## the gas-phase dissociative electron attachment e⁻ + ZrCl2(NMe2) → ZrCl2⁻ + NMe2
PBE0-D3(BJ)//ωB97X-D3(BJ) results
remark: not checked against measurements
thermochemical threshold energy at 0 K: 2.75 eV

## gas-phase ion-pair formation e⁻ + ZrCl3(OEt) → ZrCl3⁻ + OEt⁺ (rearranged) + e⁻
PBE0-D3(BJ)//ωB97X-D3(BJ) results
remark: not checked against measurements; a ground state's spin is unsure
thermochemical threshold energy at 0 K: 9.94 eV